DFT results

* SrBi2O6 (space group P-31m, no. 162), +3% [0001] uniaxial strain, lateral dimensions fixed: MACE-MPA-0 (machine-learned potential) energy relative to the unstrained structure 3.150 meV per atom, σ (uniaxial, tension positive) 1.998 GPa
* rock-salt LaAs (space group Fm-3m), +1.5% uniaxial strain along [110], other dimensions held: optB88-vdW energy relative to the unstrained structure 2.496 meV per atom, σ (uniaxial, tension positive) 1.764 GPa
* FeCo2Ni (space group Cmmm, no. 65), -1% biaxial strain parallel to (001): MACE-MPA-0 (machine-learned potential) energy relative to the unstrained structure 2.308 meV per atom, ⟨σ_∥⟩ (tension positive) -3.361 GPa
* ZrNb7 (space group P2/m, no. 10), -2.25% (100) biaxial strain, out-of-plane dimension fixed: ADP (force field) energy relative to the unstrained structure 20.57 meV per atom, ⟨σ_∥⟩ (tension positive) -8.777 GPa
* Ba2TiPbO6 (space group Fm-3m), -3.6% biaxial strain in the (001) plane, other dimensions held: PET-OMat-S (machine-learned potential) energy relative to the unstrained structure 41.12 meV per atom, ⟨σ_∥⟩ (tension positive) -13.86 GPa
* ordered W0.75Mo0.25O3 (space group P4, no. 75), -1% [001] uniaxial strain: PBEsol energy relative to the unstrained structure 0.935 meV per atom, σ (uniaxial, tension positive) -2.067 GPa
* Mn3Co3S8 (space group R-3m, no. 166), +2.4% (0001) biaxial strain, out-of-plane dimension fixed: PBE (remark: doubtful) energy relative to the unstrained structure 8.598 meV per atom
* MgLa2Ge2 (space group P4/mbm), -2% uniaxial strain along [110]: PET-OMat-S (machine-learned potential) energy relative to the unstrained structure 2.636 meV per atom, σ (uniaxial, tension positive) -1.579 GPa
* ordered Hf0.25Zr0.75O2 (space group P-4m2, no. 115), +1.6% biaxial strain parallel to (001): PW91 energy relative to the unstrained structure 9.723 meV per atom, ⟨σ_∥⟩ (tension positive) 8.237 GPa
* FeCoNi2 (space group Pmma), +1.6% biaxial strain in the (001) plane: MACE-MPA-0 (machine-learned potential) energy relative to the unstrained structure 6.378 meV per atom, ⟨σ_∥⟩ (tension positive) 5.563 GPa
* ordered SrHf0.5Ti0.5O3 (space group P4/mmm, no. 123), -0.8% biaxial strain parallel to (001): PET-MAD-S 1.6 (machine-learned potential) energy relative to the unstrained structure 2.165 meV per atom, ⟨σ_∥⟩ (tension positive) -3.342 GPa
* rutile GeO2 (space group P42/mnm, no. 136), -1% biaxial strain parallel to (001): rigid-ion Morse (force field) energy relative to the unstrained structure 3.068 meV per atom, ⟨σ_∥⟩ (tension positive) -5.321 GPa
* ordered MoSe0.5Te1.5 (space group P3m1, no. 156), +2% [0001] uniaxial strain: rVV10 energy relative to the unstrained structure 1.386 meV per atom, σ (uniaxial, tension positive) 0.836 GPa
* ordered W0.5Mo0.5O3, two-dimensional (2D) nanosheet, in-plane strain: +0.75%, biaxial: LDA energy relative to the unstrained structure 1.615 meV per atom, mean normal membrane stress (tension positive) 1.894 N/m
* TiSn2SSe5 (space group P3m1, no. 156), -1.5% [11-20] uniaxial strain: LDA energy relative to the unstrained structure 1.542 meV per atom, σ (uniaxial, tension positive) -1.557 GPa
* ordered InP0.5As0.25Sb0.25 (space group R3m, no. 160), +1.6% biaxial strain parallel to (0001): PBE+D3 energy relative to the unstrained structure 4.827 meV per atom, ⟨σ_∥⟩ (tension positive) 1.606 GPa